Computed values

r2SCAN gives ScNiRh4Ga2 (P4/mmm, no. 123) an atomic volume of 13.8 Å3/atom.
r2SCAN+rVV10 predicts that Bi2Te2Se (P21/m) has an atomic volume of 33.0 Å3/atom.
r2SCAN+rVV10 gives K3YSb2Te6 (C2/m, no. 12) an atomic volume of 35.1 Å3/atom.
r2SCAN gives Y2Ru5ZnB2 (P4/mbm, no. 127) an atomic volume of 14.0 Å3/atom.